Q: What does PBEsol (partly with r²SCAN force constants) + T-matrix and Boltzmann transport give for iron in an interstitial position in wurtzite GaN (q = +2, S = 4/2, without phonon–carrier scattering, n$_{def}$ = 1×10²⁰ cm⁻³) (remark: the same calculation in r2SCAN missed its lab check on dopants that give free carriers; the defect's scattering is probably a little low; leaves out scattering by the defect's spin or reorientation)?
A: The mean inverse phonon lifetime at 1 THz from defect-induced force-constant changes alone is 0.13 ns⁻¹, the mean inverse phonon lifetime at 1.5 THz from defect-induced force-constant changes alone is 0.83 ns⁻¹, the mean inverse phonon lifetime at 2 THz from defect-induced force-constant changes alone is 3.7 ns⁻¹, the mean inverse phonon lifetime at 3 THz from defect-induced force-constant changes alone is 46 ns⁻¹, the mean inverse phonon lifetime at 4 THz from defect-induced force-constant changes alone is 150 ns⁻¹ and the mean inverse phonon lifetime at 6 THz from defect-induced force-constant changes alone is 120 ns⁻¹.